Simulation summary

* RuAl in Pm-3m, Ar on Ru's site near Ru on Al's site: RPBE (remark: not checked against measurements; may not be converged with the cell's size; it's magnetic in only some functionals) E<sub>f</sub> − E<sub>f</sub>(Ar_Al) -0.50 eV